Calculated properties

## MgZnTe2 [Cm]
r2SCAN+rVV10 and r2SCAN results
remark: signs depend on the cell's orientation
piezoelectric strain coefficient (d11): 0.2 pC/N
piezoelectric strain coefficient (d12): 0.6 pC/N
piezoelectric strain coefficient (d13): -0.3 pC/N
piezoelectric strain coefficient (d15): -4.8 pC/N
piezoelectric strain coefficient (d24): 3.1 pC/N
piezoelectric strain coefficient (d26): 4.4 pC/N

## SrCaZnP2 [Cmc21]
DFT-r2SCAN results
remark: signs depend on the cell's orientation
piezoelectric strain coefficient (d15): 3.1 pC/N
piezoelectric strain coefficient (d24): -24.7 pC/N
piezoelectric strain coefficient (d31): 3.3 pC/N
piezoelectric strain coefficient (d32): -22.5 pC/N
piezoelectric strain coefficient (d33): 11.6 pC/N